Q: What does r2SCAN+rVV10 give for the palladium silicide (10-10)/tetragonal barium titanate (110) interface?
A: The shortest distance across the interface is 1.67 Å and the potential step due to the interface dipole is 1.08 eV.

Q: What does r2SCAN+rVV10 give for the gold(100)/NaInSe2(10-14) interface?
A: The shortest distance across the interface is 2.77 Å and the potential step due to the interface dipole is 1.03 eV.